r2SCAN+rVV10 run on organosilicate glass (SiCOH) with two methyl groups to three Si (modelled as Si27C18O45H54), one HCl molecule, at one cell's bottleneck, centred 1.39 Å from the nearest atom of the undisturbed glass, closest contact H to O 1.99 Å (remark: the glass is a bond-switching model) finished: jump distance = 7.4 Å, largest net atomic displacement in the glass network on barrier crossing = 1.1 Å, diffusion barrier of that individual hop from its less stable site, with coarser settings = 0.69 eV, E_m of that single hop from its lower-energy site (coarser settings) = 0.78 eV